Calculated properties

1. NbW2MoSe8 (space group Imm2): PBE+D3(BJ) cell length a 3.317 angstrom, b-axis lattice constant 25.25 angstrom, unit cell dimension c 5.746 angstrom
2. ZrSn2S4Se2 (space group P3m1): PBE+D3(BJ) cell length a 3.706 angstrom, unit cell dimension c 17.59 angstrom
3. ordered Ge0.5Si0.5O2 (space group P21): GGA-PBEsol cell length a 4.991 angstrom, b-axis lattice constant 5.029 angstrom, unit cell dimension c 7.028 angstrom
4. Ga2AlP2As (space group Cm): GGA-PBEsol cell length a 12.94 angstrom, b-axis lattice constant 3.905 angstrom, unit cell dimension c 5.518 angstrom, volumetric mass density 3.992 g/cm³, average nearest-neighbor distance ⟨d_NN⟩ 2.372 angstrom, ∠(a, c) of the conventional cell 115.2 deg